{"formula": "vapor-phase SiCl₂ insertion into a bond of YCl₃ producing Y(SiCl₃)Cl₂", "xc": "r2SCAN-D4//ωB97X-D3(BJ)", "remark": "the same calculation in ωB97M-V missed its lab check on transition metals' reaction enthalpies; a species has a lower isomer; the bond is only partly broken in the product", "H(products) − H(reactants) at 298 K [kJ/mol]": -94.7}